Computed values

Formula, Symmetry, System, Functional, Remark, Result
Ag1 Al7 La2, P-4m2, "Sn on the Al site (site 2 of 5), substituted fraction x = 1/28", r²SCAN, -, mean density of states in a window of roughly ±0.4 eV centred on E_F 0.361 states/eV per atom
Au1 In1 Sr1, Pnma, "(010) surface, 4.7 Å thick film", r²SCAN, -, E_surf 0.73 J/m2
CdAlInO4, Imma, -, PBEsol, -, polycrystalline transverse sound velocity 3.078 km/s; θ_D from elastic constants 447.9 K
La2ZnVO6, R-3, "In substituting for Zn, 1 in 4", SCAN+rVV10, -, total spin magnetic moment of the cell 5 μB; maximum local spin moment 1.200 μB
Nb4 Ti1, C2/m, "(100) surface, 6.7 Å thick film", PBEsol, -, E_surf 2.60 J/m2
CdIn4Sb4S, Cm, "Te substituting for Sb (site 4 of 4), 1 in 12", r²SCAN, doubtful, substitution energy E_sub -0.05 eV
Hf3 Mo2 N6 Nb1, R3, "neutral Hf vacancy (site 1 of 3), 48 atoms per supercell, pure elements as reference", TPSS, doubtful: it includes the strain energy of another functional's geometry, E_f 4.53 eV
Ag1 Ba1 Zn2, R3m, "(11-20) surface, 6.7 Å thick film", r2SCAN+SOC, -, workfunction 2.34 eV
D022 VPt3, I4/mmm, "Cd on the vanadium site, substituted fraction x = 1/8", r²SCAN, doubtful, mean density of states in a window of roughly ±0.4 eV centred on E_F 0.880 states/eV per atom; spin polarization around the Fermi energy 23.62 %; total spin magnetic moment of the cell 5.758 μB; maximum local spin moment 1.449 μB
HfMn4Ga, F-43m, -, r²SCAN, doubtful: the cell may not be fully relaxed, mean density of states in a window of roughly ±0.4 eV centred on E_F 1.052 states/eV per atom; spin polarization around the Fermi energy 8.06 %; maximum local spin moment 1.988 μB
Nb8V2Mo, C2/m, "(100) surface, 15.1 Å film", r2SCAN+D3(BJ), -, workfunction 4.00 eV
O1 Pd1 Sc3, I4/mcm, -, r²SCAN, -, mean density of states in a window of roughly ±0.2 eV centred on E_F 0.828 states/eV per atom